Y₅Si₄ (space group No. 62)
functional: r2SCAN meta-GGA
mean Bader basin volume (Y): 17.3 Å³
mean Bader basin volume (Si): 31.0 Å³

BaNiSn2Ge (space group I4mm)
functional: HSE06 hybrid DFT
theoretical band gap: 0.00 eV

LiZn₃F₈ (space group No. 8)
functional: r2SCAN meta-GGA
field gradient Vzz (Li): 0.04 ×10²¹ V/m²
field gradient's asymmetry (Li): 0.67
quadrupole coupling size (Li): 0.041 MHz
highest NQR line (Li): 0.022 MHz

Fe₄SnSb₁₂ (space group No. 204)
functional: r2SCAN meta-GGA
states at the Fermi level per eV per atom of its element (Fe 3d): 0.43
states at the Fermi level per eV per atom of its element (Sn 5s): 0.048
states at the Fermi level per eV per atom of its element (Sn 5p): 0.52
states at the Fermi level per eV per atom of its element (Sb 5s): 0.023
states at the Fermi level per eV per atom of its element (Sb 5p): 0.14

Ca₂TiMoO₆ (space group No. 2)
functional: r²SCAN+U
energy of formation: -3.04 eV per atom

Ca₂AuAl₃ (space group No. 194)
functional: r2SCAN meta-GGA
mean Bader basin volume (Ca): 14.1 Å³
mean Bader basin volume (Au): 35.1 Å³
mean Bader basin volume (Al): 19.8 Å³

HfCuZnSn (space group No. 47)
functional: r2SCAN meta-GGA
volume: 17.2 Å³ per atom

SmIrIn (space group P-62m)
functional: r2SCAN meta-GGA
resistivity times mean free path along worst axis: 27.3 ×10⁻¹⁶ Ω m²

Ag₄IBr₃ (space group No. 31)
functional: r²SCAN+rVV10
electrons per atom (filled shells, Ag 4d): 9.9
band centre from the valence band top (filled shells, Ag 4d): -2.64 eV
electrons per atom (filled shells, I 5p): 5.4
band centre from the valence band top (filled shells, I 5p): -2.53 eV
electrons per atom (filled shells, Br 4p): 5.6
band centre from the valence band top (filled shells, Br 4p): -3.07 eV

Ag₂ZnSnS₄ (space group No. 82)
functional: r2SCAN meta-GGA
mean Bader basin volume (Ag): 22.2 Å³
mean Bader basin volume (Zn): 13.3 Å³
mean Bader basin volume (Sn): 18.6 Å³
mean Bader basin volume (S): 26.9 Å³

K₂NiVS₄ (space group No. 70)
functional: r²SCAN+rVV10
mean Bader charge (K): 0.84 e
mean Bader charge (Ni): 0.51 e
mean Bader charge (V): 1.53 e
mean Bader charge (S): -0.93 e

Sc₂PdGe₂ (space group No. 127)
functional: r2SCAN meta-GGA
absorption of a small sphere in water (400 to 700 nm): 14 μm²/μm³
absorption of a small sphere in water (700 to 1350 nm): 6.1 μm²/μm³

Rh₄CuGa₃ (space group No. 166)
functional: r2SCAN meta-GGA
states at the Fermi level per eV per atom of its element (Rh 4d): 0.50
states at the Fermi level per eV per atom of its element (Cu 3d): 0.26
states at the Fermi level per eV per atom of its element (Ga 4s): 0.014
states at the Fermi level per eV per atom of its element (Ga 4p): 0.096

AuAlSe₂ (space group No. 11)
functional: r²SCAN+rVV10
plasma frequency: 1.54 eV
rms Fermi velocity: 6.27 ×10⁵ m/s
resistivity times mean free path: 134 ×10⁻¹⁶ Ω m²
lowest plasma frequency: 0.17 eV
highest plasma frequency: 2.19 eV
resistivity times mean free path along best axis: 69.0 ×10⁻¹⁶ Ω m²

Mg₂Ir₅SnSi₂ (space group No. 127), iridium-193 Mössbauer spectra
functional: r2SCAN meta-GGA
mean isomer shift against Ir metal: -0.53 mm/s

Cu₂FeSiSe₄ (space group No. 121)
functional: r2SCAN meta-GGA
electron mass (in the ab plane): 5.3 m_e
electron mass (along c): 2.8 m_e